Computed values

* Na2PdO2 (Cmc21, no. 36): r2SCAN0 calculated electronic band gap 4.5 eV
* BaSiO3 (Pm-3m), on the lattice of SrSiO3: LDA calculated electronic band gap 3.2 eV
* Li2BaSe2 (I4/mmm, no. 139), lattice parameters set to Li2BaTe2 values: HSE06 calculated electronic band gap 2.9 eV
* RaTiO3 (Pm-3m), on the lattice of RaHfO3: HSE06 calculated electronic band gap 2.8 eV
* CdSnSTe (Pmm2, no. 25): HSE06 calculated electronic band gap 0.0 eV
* Y3InN (Pm-3m, no. 221), ε_biax = +1.5% in the (001) plane: r2SCAN+SOC calculated electronic band gap 0.0 eV
* InVO4 (Cmcm, no. 63): HSE06 calculated electronic band gap 4.7 eV
* SrHe2TiF6 (Fm-3m, no. 225), lattice parameters set to CaHe2TiF6 values: r2SCAN0 calculated electronic band gap 8.7 eV
* La3Y3InGa2Ge3 (C2, no. 5): HSEsol+SOC calculated electronic band gap 0.0 eV
* BaGaAlSe4 (P4/nbm, no. 125): r2SCAN calculated electronic band gap 2.4 eV
* delafossite AgInO2 (R-3m): GW (G0W0 from r2SCAN) calculated electronic band gap 1.7 eV; vs observed: band gap = 1.92 eV (α, delafossite)
* Pb4SnS4Se (R-3m), -1% biaxial strain in the (0001) plane: HISS calculated electronic band gap 0.5 eV